First-principles data

Compound & Symmetry & Case & Method & Result & measured \\
\hline
NaSn$_{3}$SbTe$_{5}$ & R3m & gap: HSE06, wavelength: 589, thickness: 500 & r²SCAN+rVV10 with independent particles and HSE06's gap, where absorption reaches 1 per μm & photon energy at which absorption reaches 1 per μm 0.48 eV & - \\
Li$_{3}$Fe$_{5}$S$_{8}$ & P1 & - & r²SCAN & formation energy -0.83 eV per atom & - \\
YCoNi2 & R-3m & - & GGA-PBEsol & density 7.97 g/cm³; states at Fermi level 1.10 per eV per atom & - \\
PaIr$_{2}$Ga & P6$_{3}$/mmc & - & GGA-PBEsol & volume 17.8 Å³ per atom & - \\
C$_{3}$H$_{3}$PN$_{2}$ & Cm & - & r²SCAN+D4 & magnetic moment 0.00 μB per atom & - \\
K$_{3}$Sr$_{2}$Y$_{3}$Se$_{8}$ & Pm & - & HSE & computed band gap 2.09 eV & - \\
BaFeO$_{3}$ & Pnnm & - & r²SCAN+U & density 5.94 g/cm³ & BaFeO3 (perovskite type): density = 6.303 g/cm³ (X-ray cell volume) \\
Heusler Co2FeSn & Fm-3m & - & r²SCAN & formation energy -0.05 eV per atom & - \\
NiIn2S4 & P-3m1 & - & r²SCAN & magnetic moment 0.00 μB per atom & - \\
V3ReB4 & Cm & - & GGA-PBE & density 8.53 g/cm³; cohesive energy 6.87 eV/atom; states at Fermi level 0.50 per eV per atom & - \\
BiUO4 & C2/c & - & r²SCAN & largest atomic moment 0.90 μB; magnetisation 0.14 T; lead of parallel spins over the best other order 2 meV per magnetic atom & - \\
Ca$_{2}$FeAlO$_{5}$ & Ima2 & - & r²SCAN & magnetic moment 0.00 μB per atom & - \\
ScHfIr$_{8}$ & Amm2 & - & r²SCAN & volume 15.0 Å³ per atom & - \\
CoRh & P4/mmm & - & r²SCAN & largest atomic moment 2.25 μB; magnetisation 1.39 T; size of the spin polarisation at Fermi level 54 %; lead of parallel spins over the best other order 43.3 meV per magnetic atom & - \\
ordered Hf$_{0.5}$Zr$_{0.5}$O$_{2}$ & I$\bar{4}$m2 & - & r²SCAN & density 6.51 g/cm³; cohesive energy 7.63 eV/atom & - \\
KInSn2S6 & C2/m & - & r²SCAN & density 3.42 g/cm³; energy above competing phases -10 meV/atom; cohesive energy 3.54 eV/atom & KInSn2S6 (trigonal): density = 3.498 g/cm³ (calculated from X-ray cell) \\
HAsO$_{3}$ & P1 & - & r²SCAN+rVV10 & density 4.45 g/cm³; cohesive energy 3.98 eV/atom & - \\
CoWI$_{5}$ & Ama2 & - & r²SCAN+U+rVV10 & formation energy -0.22 eV per atom & - \\
ScMnNi$_{4}$ & P6$_{3}$mc & - & r²SCAN & density 7.28 g/cm³; energy above competing phases 18 meV/atom; cohesive energy 4.66 eV/atom; states at Fermi level 0.92 per eV per atom & - \\
Tb2O3 & P6322 & - & r²SCAN & formation energy -3.45 eV per atom & Tb2O3 (C-type, Ia-3): formation enthalpy = -1864.4 kJ/mol (298 K) \\
CsAc5Bi4S2 & P-3m1 & - & optB86b-vdW & formation energy -1.34 eV per atom & - \\
RbIrPb$_{3}$ & P6$_{3}$/mmc & - & r²SCAN+rVV10 & bulk modulus 30 GPa & - \\
Ca(ClO$_{4}$)$_{2}$ & C2/m & - & r²SCAN & density 2.39 g/cm³; energy above competing phases 103 meV/atom; cohesive energy 3.16 eV/atom & Ca(ClO4)2 (Pbca): density = 2.651 g/cm³ (298 K) \\
rutile GeO$_{2}$ & P4$_{2}$/mnm & - & diffusion Monte Carlo on cohesion (with LDA's fixed nodes) & cohesive energy by diffusion Monte Carlo 5.02 eV per atom & cohesive energy = 340.9 kcal/mol (rutile) \\
Cu$_{2}$MnO$_{4}$ & Imma & - & r²SCAN+U & density 5.79 g/cm³; energy above competing phases 17 meV/atom; states at Fermi level 0.15 per eV per atom & - \\
Th$_{2}$MnAl$_{4}$ & Cmcm & - & r²SCAN & density 6.69 g/cm³; energy above competing phases 28 meV/atom; cohesive energy 4.63 eV/atom; states at Fermi level 0.21 per eV per atom & - \\
Li$_{2}$GaBO$_{4}$ & I$\bar{4}$ & - & r²SCAN & formation energy -2.36 eV per atom & - \\
SrZrSe$_{3}$ & Pnma & - & r²SCAN & magnetic moment 0.00 μB per atom & - \\
LiBe2CrO4 & R-3m & - & r²SCAN+U & magnetic moment 0.00 μB per atom & - \\
Ba3SnN & P4/mmm & - & r²SCAN & formation energy -0.68 eV per atom & - \\
TlMgIBr$_{2}$ & Pnma & - & r²SCAN+rVV10 & formation energy -1.27 eV per atom & - \\
LiLaS$_{2}$ & Pmmn & - & HSE & computed least direct gap 2.41 eV; density 3.94 g/cm³ & - \\